DFT results

With PET-OMat-S (machine-learned potential), we obtain for NbVPd₁₀ (space group C2/m) a bulk modulus of 167 GPa.

Calculations on CrNi₃S₄ (space group P4̄3m) with r2SCAN yield a bulk modulus of 60 GPa.

With MACE-MPA-0 (machine-learned potential), we obtain for MgHf₂N (space group R3m) a bulk modulus of 106 GPa.

Calculations on Ca4SbS2Cl (space group I4/mmm) with PBEsol yield a bulk modulus of 47 GPa.